According to r2SCAN, polar orthorhombic (Pca21) HfO2 with La on 6.25% of the cation sites, Ce on 3.12% of the cation sites and compensating vacancies on 1.56% of the O sites (stress-free, one quasi-random Hf29La2CeO63 cell, single domain, axis 1 the long one and 3 along the polarization as counted from fluorite) (remark: not checked against measurements) has an elastic constant C11 of 338 GPa, an elastic constant C22 of 372 GPa, an elastic constant C33 of 378 GPa, an elastic constant C23 of 128 GPa, an elastic constant C13 of 105 GPa and an elastic constant C12 of 130 GPa.
At the r2SCAN+rVV10 level, wurtzite Al0.83Sc0.17N doped with 16.7% Lu on the cation sites (unstressed single-domain crystal, disorder represented by a single Al32Sc8Lu8N48 quasirandom cell) (remark: not checked against measurements) shows an elastic constant C11 of 294 GPa, an elastic constant C12 of 146 GPa, an elastic constant C13 of 130 GPa, an elastic constant C33 of 223 GPa and an elastic constant C44 of 96 GPa.
At the PBEsol level, Y,Ce-codoped polar orthorhombic (Pca2_1) ZrO2 with Y on 6.25% and Ce on 3.12% of the cation sites and compensating vacancies on 1.56% of the O sites (stress-free, one Zr29Y2CeO63 SQS, monodomain, 1 = long axis, 3 = polarization direction with fluorite as the nonpolar reference) (remark: not checked against measurements) shows an elastic constant C11 of 341 GPa, an elastic constant C22 of 362 GPa, an elastic constant C33 of 359 GPa, an elastic constant C23 of 125 GPa, an elastic constant C13 of 115 GPa and an elastic constant C12 of 141 GPa.
According to PBEsol, HfO2 (Pca2₁) doped with Ce at 6.25% of the cation sublattice (biaxially strained (+1%) (001) film, one Hf30Ce2O64 special quasi-random supercell, monodomain state, direction 1 the long axis and direction 3 the polar axis, with P measured from fluorite) (remark: not checked against measurements) has an elastic constant C11 of 328 GPa, an elastic constant C22 of 379 GPa, an elastic constant C33 of 363 GPa, an elastic constant C23 of 123 GPa, an elastic constant C13 of 101 GPa and an elastic constant C12 of 123 GPa.
According to r2SCAN+rVV10, wurtzite Al0.67Sc0.33N doped with 16.7% Y on the cation sites (single-domain (0001) epitaxial film, +2% biaxial strain, alloy modeled by one Al24Sc16Y8N48 SQS) (remark: not checked against measurements) has an elastic constant C11 of 245 GPa, an elastic constant C12 of 142 GPa, an elastic constant C13 of 124 GPa, an elastic constant C33 of 146 GPa and an elastic constant C44 of 111 GPa.
According to r2SCAN, wurtzite AlN doped with 33.3% Sc on the cation sites (single-domain (0001) epitaxial film, -3% biaxial strain, alloy modeled by one Al32Sc16N48 SQS) (remark: not checked against measurements) has an elastic constant C11 of 340 GPa, an elastic constant C12 of 168 GPa, an elastic constant C13 of 137 GPa, an elastic constant C33 of 296 GPa and an elastic constant C44 of 79 GPa.
At the r2SCAN+rVV10 level, wurtzite AlN with Ti on 2.08% of the cation sites and C on 2.08% of the anion sites (stress-free, one quasi-random Al47TiCN47 cell, single domain) (remark: not checked against measurements) shows an elastic constant C11 of 403 GPa, an elastic constant C12 of 142 GPa, an elastic constant C13 of 109 GPa, an elastic constant C33 of 373 GPa and an elastic constant C44 of 121 GPa.
At the PBEsol level, wurtzite AlN with Mg on 12.5% of the cation sites and Zr on 12.5% of the cation sites (stress-free, one quasi-random Al36Mg6Zr6N48 cell, single domain) (remark: not checked against measurements) shows an elastic constant C11 of 308 GPa, an elastic constant C12 of 140 GPa, an elastic constant C13 of 119 GPa, an elastic constant C33 of 223 GPa and an elastic constant C44 of 97 GPa.
According to LDA, Zr-substituted wurtzite AlN (cation-site fraction 6.25%) with compensating cation vacancies (cation-site fraction 2.08%) (single-domain (0001) epitaxial film, -3% biaxial strain, alloy modeled by one Al44Zr3N48 SQS) (remark: not checked against measurements) has an elastic constant C11 of 399 GPa, an elastic constant C12 of 183 GPa, an elastic constant C13 of 129 GPa, an elastic constant C33 of 343 GPa and an elastic constant C44 of 90 GPa.
At the PBEsol level, polar orthorhombic (Pca21) ZrO2 with Ti on 3.12% of the cation sites (stress-free, one quasi-random Zr31TiO64 cell, single domain, axis 1 the long one and 3 along the polarization as counted from fluorite) (remark: not checked against measurements) shows an elastic constant C11 of 344 GPa, an elastic constant C22 of 368 GPa, an elastic constant C33 of 359 GPa, an elastic constant C23 of 119 GPa, an elastic constant C13 of 100 GPa and an elastic constant C12 of 133 GPa.
At the r2SCAN level, wurtzite AlN with Sc on 41.7% of the cation sites, with the dopants confined to every second basal plane (stress-free, Al28Sc20N48 cell, single domain) shows an elastic constant C11 of 293 GPa, an elastic constant C12 of 128 GPa, an elastic constant C13 of 130 GPa, an elastic constant C33 of 221 GPa and an elastic constant C44 of 81 GPa.
At the r2SCAN level, polar orthorhombic (Pca21) Hf0.5Zr0.5O2 with uncompensated vacancies on 1.56% of the O sites ((001) film at -2% biaxial strain, one quasi-random Hf16Zr16O63 cell, single domain, axis 1 the long one and 3 along the polarization as counted from fluorite) (remark: not checked against measurements) shows an elastic constant C11 of 446 GPa, an elastic constant C22 of 405 GPa, an elastic constant C33 of 411 GPa, an elastic constant C23 of 147 GPa, an elastic constant C13 of 136 GPa and an elastic constant C12 of 195 GPa.
According to r2SCAN, wurtzite Al0.83Sc0.17N doped with 16.7% Gd on the cation sites (unstressed single-domain crystal, disorder represented by a single Al32Sc8Gd8N48 quasirandom cell) (remark: not checked against measurements) has an elastic constant C11 of 269 GPa, an elastic constant C12 of 137 GPa, an elastic constant C13 of 121 GPa, an elastic constant C33 of 233 GPa and an elastic constant C44 of 84 GPa.
At the LDA level, Zn and Ta co-doped wurtzite AlN (33.3% and 16.7% of cation sites, respectively) (unstressed single-domain crystal, disorder represented by a single Al24Zn16Ta8N48 quasirandom cell) (remark: not checked against measurements; linear only in small strains) shows an elastic constant C11 of 298 GPa, an elastic constant C12 of 143 GPa, an elastic constant C13 of 127 GPa, an elastic constant C33 of 219 GPa and an elastic constant C44 of 79 GPa.
At the PBEsol level, wurtzite GaN with Er on 41.7% of the cation sites (stress-free, one quasi-random Ga28Er20N48 cell, single domain) (remark: not checked against measurements) shows an elastic constant C11 of 217 GPa, an elastic constant C12 of 120 GPa, an elastic constant C13 of 116 GPa, an elastic constant C33 of 181 GPa and an elastic constant C44 of 58 GPa.
According to HSE06, polar orthorhombic (Pca21) Hf0.5Zr0.5O2 with Sn on 18.8% of the cation sites (stress-free, one quasi-random Hf13Zr13Sn6O64 cell, single domain, axis 1 the long one and 3 along the polarization as counted from fluorite) (remark: not checked against measurements) has an elastic constant C11 of 109 GPa, an elastic constant C22 of 361 GPa, an elastic constant C33 of 337 GPa, an elastic constant C23 of 101 GPa, an elastic constant C13 of -16 GPa and an elastic constant C12 of 48 GPa.
According to r2SCAN, polar orthorhombic (Pca21) Hf0.5Zr0.5O2 with Gd on 6.25% of the cation sites and compensating vacancies on 1.56% of the O sites (biaxially strained (0%) (111) film, one Hf15Zr15Gd2O63 special quasi-random supercell, monodomain state, direction 1 the long axis and direction 3 the polar axis, with P measured from fluorite) (remark: not checked against measurements) has an elastic constant C11 of 351 GPa, an elastic constant C22 of 381 GPa, an elastic constant C33 of 379 GPa, an elastic constant C23 of 125 GPa, an elastic constant C13 of 107 GPa and an elastic constant C12 of 138 GPa.
According to r2SCAN+rVV10, ZrO2, polar orthorhombic phase (Pca21) (biaxially strained (-1%) (011) film, monodomain state, direction 1 the long axis and direction 3 the polar axis, with P measured from fluorite) (remark: not checked against measurements) has an elastic constant C11 of 411 GPa, an elastic constant C22 of 404 GPa, an elastic constant C33 of 381 GPa, an elastic constant C23 of 133 GPa, an elastic constant C13 of 125 GPa and an elastic constant C12 of 166 GPa.
At the PBEsol level, polar orthorhombic (Pca21) ZrO2 with Cr on 6.25% of the cation sites and compensating vacancies on 1.56% of the O sites (stress-free, one quasi-random Zr30Cr2O63 cell, single domain, axis 1 the long one and 3 along the polarization as counted from fluorite) (remark: not checked against measurements) shows an elastic constant C11 of 332 GPa, an elastic constant C22 of 362 GPa, an elastic constant C33 of 345 GPa, an elastic constant C23 of 123 GPa, an elastic constant C13 of 107 GPa and an elastic constant C12 of 138 GPa.
According to r2SCAN+rVV10, wurtzite AlN doped with 8.33% Y on the cation sites (single-domain (0001) epitaxial film, +3% biaxial strain, alloy modeled by one Al44Y4N48 SQS) (remark: not checked against measurements) has an elastic constant C11 of 313 GPa, an elastic constant C12 of 106 GPa, an elastic constant C13 of 109 GPa, an elastic constant C33 of 258 GPa and an elastic constant C44 of 122 GPa.
According to PBEsol, wurtzite GaN doped with 25% Sc on the cation sites (single-domain (0001) epitaxial film, +1% biaxial strain, alloy modeled by one Ga36Sc12N48 SQS) (remark: not checked against measurements) has an elastic constant C11 of 276 GPa, an elastic constant C12 of 126 GPa, an elastic constant C13 of 111 GPa, an elastic constant C33 of 234 GPa and an elastic constant C44 of 80 GPa.
At the LDA level, wurtzite ZnO doped with 16.7% Mg on the cation sites (single-domain (0001) epitaxial film, -1% biaxial strain, alloy modeled by one Zn40Mg8O48 SQS) (remark: not checked against measurements) shows an elastic constant C11 of 219 GPa, an elastic constant C12 of 138 GPa, an elastic constant C13 of 123 GPa, an elastic constant C33 of 246 GPa and an elastic constant C44 of 37 GPa.
According to HSE06, Zn and Zr co-doped wurtzite AlN (25% and 25% of cation sites, respectively) (unstressed single-domain crystal, disorder represented by a single Al24Zn12Zr12N48 quasirandom cell) (remark: not checked against measurements) has an elastic constant C11 of 277 GPa, an elastic constant C12 of 139 GPa, an elastic constant C13 of 122 GPa, an elastic constant C33 of 198 GPa and an elastic constant C44 of 87 GPa.
At the r2SCAN level, polar orthorhombic (Pca21) ZrO2 with Lu on 6.25% of the cation sites and compensating vacancies on 1.56% of the O sites (biaxially strained (-2%) (001) film, one Zr30Lu2O63 special quasi-random supercell, monodomain state, direction 1 the long axis and direction 3 the polar axis, with P measured from fluorite) (remark: not checked against measurements) shows an elastic constant C11 of 413 GPa, an elastic constant C22 of 386 GPa, an elastic constant C33 of 408 GPa, an elastic constant C23 of 147 GPa, an elastic constant C13 of 132 GPa and an elastic constant C12 of 189 GPa.